Calculated properties

Crystal	System	Functional	Remark	Result
(001) surface of brookite (Pbca) TiO2	long axis a, with water at a chemical potential of -1.5 eV from a free molecule's energy at 0 K, lowest termination found	r2SCAN+rVV10	this method missed its lab check	surface energy 1.39 J/m²
(011) surface of antipolar orthorhombic (Pbca) HfO2	long axis a, with water at a chemical potential of -1.5 eV from a free molecule's energy at 0 K, lowest termination found	r2SCAN+rVV10	this method missed its lab check	surface energy 1.71 J/m²
(100) surface of rock salt (Fm-3m) MgO	with water at a chemical potential of -1.5 eV from a free molecule's energy at 0 K, lowest termination found	r2SCAN+rVV10	not checked against measurements	surface energy 1.28 J/m²; water coverage 0 H2O per nm²
polar orthorhombic Hf₀.₅Zr₀.₅O₂ (Pca2_1) (100) surface	polar axis c, with water at a chemical potential of -1.0 eV from a free molecule's energy at 0 K, lowest termination found	r2SCAN+rVV10	this method missed its lab check	surface energy 1.19 J/m²